DFT results

Calculations on the reaction Ru(hfac)(CO)* → Ru(hfac)* + CO* on Ru(0001) (hfac: hexafluoroacetylacetonate) with rev-vdW-DF2 (remark: this method missed its lab check) yield a reaction barrier measured from the adsorbed reactant of 0.32 eV. Calculations on the reaction MoCpCl2* → MoCl2* + (Cp)* on Mo(110) with r2SCAN+rVV10//rev-vdW-DF2 (remark: the same calculation in rev-vdW-DF2 missed its lab check; only an estimate, as no saddle converged) yield a reaction barrier measured from the adsorbed reactant of 0.93 eV.